Simulation summary

Formula	Symmetry	Case	Functional	Remark	Result
Si	Fd-3m	recoiling Si atom, bonded to 4 Si, 144-atom cell at 0 K, kicked along [0.29 0 -1], 44° from pointing at a bonded neighbour, on a line that passes 1.4 Å from the Si atom 4.3 Å ahead, one trajectory after a recoil of 24.8 eV	r2SCAN molecular dynamics	-	time of maximum potential energy 106.0 fs; recoil atom displacement at peak potential energy 3.13 Å; Si–Si distance of closest approach in the simulation cell 1.66 Å
SiC	F-43m	recoiling C atom, bonded to 4 Si, 184-atom cell at 0 K, kicked along [0.32 -0.48 1], 26° from pointing at a bonded neighbour, on a line that passes 0.8 Å from the Si atom 1.7 Å ahead, one trajectory after a recoil of 39.1 eV	r2SCAN molecular dynamics	-	time of maximum potential energy 53.6 fs; recoil atom displacement at peak potential energy 4.57 Å; C–C distance of closest approach in the simulation cell 1.19 Å; closest approach between any carbon atom and any silicon atom in the cell 1.18 Å; Si–Si distance of closest approach in the simulation cell 1.96 Å
gallium monoarsenide	F-43m	As primary knock-on atom (PKA), PKA coordinated by 4 Ga, 144-atom supercell, 0 K, recoil direction [-0.2 -1 -0.57], 29° from the direction to a bonded neighbor, impact parameter 1.2 Å with the Ga atom 2.1 Å ahead, single trajectory, PKA energy 22.6 eV	r2SCAN molecular dynamics	-	time of maximum potential energy 178.9 fs; recoil atom displacement at peak potential energy 3.16 Å; As–As distance of closest approach in the simulation cell 2.02 Å; closest approach between any arsenic atom and any gallium atom in the cell 1.72 Å; Ga–Ga distance of closest approach in the simulation cell 2.12 Å
HfO2	-	recoiling Hf atom, monoclinic baddeleyite structure, axes a < b < c, β = 99°, bonded to 7 O, 192-atom cell at 0 K, kicked about 3° off [100], 33° from pointing at a bonded neighbour, on a line that passes 1.1 Å from the O atom 1.7 Å ahead, one trajectory after a recoil of 14.3 eV	r2SCAN molecular dynamics	may be off, as a trajectory didn't conserve energy well	time of maximum potential energy 95.8 fs; recoil atom displacement at peak potential energy 1.87 Å; Hf–Hf distance of closest approach in the simulation cell 2.76 Å; closest approach between any hafnium atom and any oxygen atom in the cell 1.74 Å; O–O distance of closest approach in the simulation cell 2.11 Å
carbon	Fd-3m	C primary knock-on atom (PKA), PKA coordinated by 4 C, 184-atom supercell, 0 K, recoil direction [-1 -0.32 -0.49], 54° from the direction to a bonded neighbor, impact parameter 0.4 Å with the C atom 2.9 Å ahead, single trajectory, PKA energy 42.8 eV	r2SCAN molecular dynamics	-	time of maximum potential energy 26.5 fs; recoil atom displacement at peak potential energy 2.95 Å; C–C distance of closest approach in the simulation cell 1.01 Å
MgO	Fm-3m	recoiling Mg atom, bonded to 6 O, 184-atom cell at 0 K, kicked along [-0.1 0.11 -1], 8° from pointing at a bonded neighbour, on a line that passes 0.3 Å from the O atom 2.1 Å ahead, one trajectory after a recoil of 97.2 eV	r2SCAN molecular dynamics	-	time of maximum potential energy 62.5 fs; recoil atom displacement at peak potential energy 3.63 Å; Mg–Mg distance of closest approach in the simulation cell 1.75 Å; closest approach between any magnesium atom and any oxygen atom in the cell 0.99 Å; O–O distance of closest approach in the simulation cell 1.24 Å
aluminum(III) oxide	-	Al primary knock-on atom (PKA), corundum structure, PKA coordinated by 6 O, 190-atom supercell at 0 K, recoil direction about 3° off one of its bonds, toward that neighbor, 3° from the direction to a bonded neighbor, 115° from the c axis, impact parameter 0.1 Å with the O atom 1.9 Å ahead, single trajectory, PKA energy 39.1 eV	r2SCAN molecular dynamics	-	time of maximum potential energy 34.2 fs; recoil atom displacement at peak potential energy 0.81 Å; Al–Al distance of closest approach in the simulation cell 2.15 Å; closest approach between any aluminum atom and any oxygen atom in the cell 1.14 Å; O–O distance of closest approach in the simulation cell 1.32 Å
aluminium nitride	P6_3mc	Al primary knock-on atom (PKA), one trajectory in a 192-atom wurtzite supercell at 0 K, primary knock-on atom bound to 4 N and given 61.6 eV of kinetic energy, impulse approx. 3° from [11-20] and 33° from aiming at a bonded neighbour, launch line offset 0.2 Å from the Al atom 3.1 Å ahead	r2SCAN molecular dynamics	-	time of maximum potential energy 65.4 fs; recoil atom displacement at peak potential energy 2.35 Å; Al–Al distance of closest approach in the simulation cell 1.39 Å; closest approach between any aluminum atom and any nitrogen atom in the cell 1.27 Å; N–N distance of closest approach in the simulation cell 1.37 Å
trisilicon tetranitride	-	N primary knock-on atom (PKA), β phase of Si3N4, site on a 3-fold axis coordinated by 3 Si, 182 atoms, T = 0 K, one 17.2 eV recoil event about 3° from the direction opposite one bonded neighbor, at 58° to a bond vector from the site and 92° to the c-axis, aimed 1.2 Å wide of the N atom 2.5 Å ahead	r2SCAN molecular dynamics	-	time of maximum potential energy 55.8 fs; recoil atom displacement at peak potential energy 2.52 Å; N–N distance of closest approach in the simulation cell 1.31 Å; closest approach between any nitrogen atom and any silicon atom in the cell 1.49 Å; Si–Si distance of closest approach in the simulation cell 2.44 Å
silicon(IV) oxide	-	Si primary knock-on atom (PKA), low-quartz structure, supercell of 180 atoms at 0 K, struck atom bound to 4 O and launched with 39.1 eV along [0.5 0.5 -1 -0.51], 36° from the vector to a bonded atom, O at forward distance 3.4 Å and lateral offset 0.7 Å, one simulation	r2SCAN molecular dynamics	-	time of maximum potential energy 88.9 fs; recoil atom displacement at peak potential energy 3.33 Å; O–O distance of closest approach in the simulation cell 1.99 Å; closest approach between any oxygen atom and any silicon atom in the cell 1.21 Å; Si–Si distance of closest approach in the simulation cell 2.09 Å
germanium	Fd-3m	Ge primary knock-on atom (PKA), E_PKA = 17.2 eV, single run, coordination 4 Ge, 144-atom box, 0 K, recoil angle ≈3° to [100] and 52° to a PKA-to-neighbor bond vector, impact parameter b = 1.9 Å for Ge 1.5 Å ahead	r2SCAN molecular dynamics	-	time of maximum potential energy 171.0 fs; recoil atom displacement at peak potential energy 4.33 Å; Ge–Ge distance of closest approach in the simulation cell 2.03 Å
SiGe	F-43m	recoiling Ge atom, bonded to 4 Si, 144-atom cell at 0 K, kicked along [0.17 -1 0.01], 48° from pointing at a bonded neighbour, on a line that passes 1.6 Å from the Si atom 4.3 Å ahead, one trajectory after a recoil of 18.8 eV	r2SCAN molecular dynamics	-	time of maximum potential energy 152.4 fs; recoil atom displacement at peak potential energy 3.87 Å; Ge–Ge distance of closest approach in the simulation cell 2.07 Å; closest approach between any germanium atom and any silicon atom in the cell 1.94 Å; Si–Si distance of closest approach in the simulation cell 2.23 Å